DFT results

Calculations on a neutral copper self-interstitial (Cu_{i}) in Ba2CuAuO4 (space group P4/mmm) (32-atom supercell) with BEEF-vdW (remark: doubtful) yield a total spin magnetic moment of the cell of 0.001 μB. With r2SCAN+rVV10, we obtain for a neutral Al-on-S antisite (site 3 of 3) in Al2S3 (space group C2/m) (60-atom cell) a total spin magnetic moment of the cell of 1 μB and a maximum local spin moment of 0.164 μB. Calculations on a neutral Fe interstitial in KFeCr2O8 (space group C2/m) (36-atom cell) with GGA-PBEsol (remark: not the ground state) yield a total spin magnetic moment of the cell of 17 μB and a maximum local spin moment of 3.499 μB. With r²SCAN, we obtain for substitutional copper on the platinum site (CuPt) (site 4 of 4) in Ti4Pt4Ge3Si (space group R3m) (1 in every 12 substituted) (remark: doubtful) a total spin magnetic moment of the cell of 1 μB and a maximum local spin moment of 0.165 μB. Calculations on substitutional titanium on the bismuth site (TiBi) in GeBi2Se4 (space group R-3m) (1 in every 8 substituted) with rVV10 (remark: doubtful: the moment doesn't fit the electron count, so bands are partly filled on this k-mesh) yield a total spin magnetic moment of the cell of 0.778 μB and a maximum local spin moment of 0.681 μB. With vdW-DF2, we obtain for substitutional zinc on the indium site (ZnIn) in thortveitite-type In2Si2O7 (1 in every 6 substituted) a total spin magnetic moment of the cell of 0.953 μB and a maximum local spin moment of 0.153 μB. Calculations on W substituting for Mo (site 1 of 2) in alpha-NiMoO4 (space group C2/m) (1 in 4) with r2SCAN+rVV10 yield a total spin magnetic moment of the cell of 8 μB and a maximum local spin moment of 1.662 μB. Calculations on a neutral I vacancy in EuBrI (space group Pnma) (24-atom cell) with r²SCAN yield a total spin magnetic moment of the cell of 57 μB and a maximum local spin moment of 6.641 μB. Calculations on a neutral Cu interstitial in BaTlO6I (space group P312) (27-atom cell) with HSE yield a total spin magnetic moment of the cell of 1 μB and a maximum local spin moment of 0.743 μB. With PBEsol+SOC, we obtain for Cu substituting for Pd in RaPdO3 (space group P63mc) (1 in 6) a total spin magnetic moment of the cell of 1.044 μB, a maximum local spin moment of 0.427 μB and a largest orbital moment magnitude on any atom of 0.044 μB. Calculations on substitutional zinc on the magnesium site (ZnMg) in MgCe2Si2 (space group P4/mbm) (1 in every 6 substituted) with r²SCAN yield a total spin magnetic moment of the cell of 9.493 μB and a maximum local spin moment of 0.720 μB. Calculations on substitutional tungsten on the indium site (WIn) in chalcopyrite CuInTe2 (1 in every 8 substituted) with r²SCAN yield a total spin magnetic moment of the cell of 1 μB and a maximum local spin moment of 0.747 μB.